Within DFT-LDA, phosphorus substituting for nitrogen (site 4 of 4) in rhombohedral Hf2Ti5N7 (R-3m, No. 166) (14.3% P) is found to have a N(E) within ~0.4 eV of EF of 0.431 states/eV per atom.

monoclinic Cs2TlH3F6 (C2/m, No. 12) was studied in optPBE-vdW (remark: doubtful: it includes the strain energy of another functional's geometry), where its energy of mixing ΔE_mix (reference states: CsHF2 and TlHF2, both in space group R-3m) equals -1.136 meV atom⁻¹.

Within HISS, a neutral rhodium vacancy in tetragonal SrMg2Rh2 (I4/mmm, No. 139) (25-atom cell) is found to have a N(E) within ~0.4 eV of EF of 0.312 states/eV per atom.

Within DFT (PBEsol), a film with its surfaces parallel to the (010) planes of ScBiS2 (about 7 Å thick ({11-20} on the underlying hexagonal axes)) (remark: doubtful) is found to have a N(E) within ~0.2 eV of EF of 0.119 states/eV per atom.

A neutral niobium-on-sodium antisite defect (14-fold site) in orthorhombic Na3NbS2Se2 (Fmm2, No. 42) (32-atom cell, from the pure elements) was studied in r2SCAN+rVV10 (remark: doubtful: it includes the strain energy of another functional's geometry), where its formation energy equals 3.2 eV.

Within BEEF-vdW, arsenic substituting for sulfur (site 1 of 2) in triclinic GaSH (P1, No. 1) (1 in 8) (remark: doubtful: it includes the strain energy of another functional's geometry) is found to have a substitution energy of 2.1 eV.

A neutral platinum vacancy (site 2 of 3) in monoclinic Pt5PdGe2Si (Cm, No. 8) (27-atom cell, from the pure elements) was studied in HSE06 hybrid DFT (remark: doubtful: it includes the strain energy of another functional's geometry), where its formation energy equals 1.3 eV.

A film with its surfaces parallel to the (110) planes of Mg2Sc3Ni2 (about 11 Å thick (on the ordered crystal's own axes)) was studied in r2SCAN meta-GGA, where its net magnetic moment μ equals 0.1 μB/atom.

Within DFT (PBEsol), the (100) surface plane of tetragonal YTaAl (P4/nmm, No. 129) (6.1 Å film) is found to have a WF of 3.5 eV.

A neutral titanium vacancy in triclinic Ti2Mo8Ge3Si3 (P1, No. 1) (32-atom cell) was studied in DFT (PBEsol) (remark: doubtful: it relaxed to a cell whose proportions differ from the given one's by over 8%), where its N(E) within ~0.4 eV of EF equals 0.585 states/eV per atom.

Selenium substituting for tungsten in 2H-tungsten ditelluride (P6_3/mmc, No. 194) (5.56% Se) was studied in r2SCAN+rVV10, where its a equals 3.565 Å, its lattice constant c equals 14.15 Å, its average distance from the dopant site to its 6 nearest neighbors equals 2.748 Å and its per-atom volume change ΔV/V0 equals 1.060 %.

Within r2SCAN+SOC, an isolated sheet of monoclinic TiS2I2 (C2/m, No. 12) (3 layers) is found to have a conduction band minimum below the vacuum level of 5.1 eV.